DFT results

crystal, symmetry, system, functional, computed band-gap energy [eV]
tetragonal TaNbCo₆Al₄, I4/mmm, -0.75% (001) biaxial strain, WC, 0.00
cubic Cd₂Ge, Fm-3m, -, HISS, 0.00
orthorhombic Sn₂GePb₅, Cmm2, -, HSE06, 0.00
rhombohedral Y₂In₂AlN₅, R-3m, -, evGW0@r²SCAN, 2.12
half-Heusler TiCoAs, F-43m, -, PBEsol, 1.35
tetragonal RhZn₂Al, I-4m2, -, HSE06, 0.00
orthorhombic Sn₂SeTe, Pmmn, -, PBEsol, 0.00
orthorhombic VAu₂, Cmcm, -, HSE06, 0.00